Simulation summary

Formula; Symmetry; Theory; Remark; ΔE_mix vs. Pnma Bi₂Se₃ and Pnma Bi₂S₃ [meV atom⁻¹]
Bi₂SeS₂; Pnma, orthorhombic; PET-OMat-S (machine-learned potential); doubtful: the cell and its end members may not have kept one structure; 1.763
Bi2Se2S; Pnma; PBEsol; doubtful: the cell and its end members may not have kept one structure; 10.18